{"formula": "amorphous InGaZnO4 of low density (5.53 g/cm³)", "case": "In atom (bonded to 5 O; 3.26 Å from the defect) at interstitial H (charge -1; as a hydroxyl; nearest metals Zn at 2.4 Å, Zn at 2.5 Å, Zn at 2.6 Å, In at 3.3 Å and Ga at 3.4 Å)", "xc": "LAK on r²SCAN geometries", "remark": "such values missed their lab check, which had only other elements; a learned potential made the glass; it may ionize in a larger cell; metals trap two of the electrons, and in HSE06 such forms are almost never as stable as charge +1; includes a lasting rearrangement of the glass", "quadrupole coupling C_Q of ¹¹⁵In [MHz]": -262}